Task: estimate the r2SCAN result for PtBa (Pnma).
Answer: magnetic moment 0.00 μB/atom

Task: estimate the r2SCAN+rVV10 result for VRb3Cl5 (Cmcm).
Answer: volume 29.8 Å³/atom

Task: estimate the r2SCAN result for AlRe5HfLu2 (R-3m).
Answer: volume 17.6 Å³/atom

Q: What does PBE give for Ga2Ag3Mg (P-3m1)?
A: The magnetic moment is 0.00 μB/atom.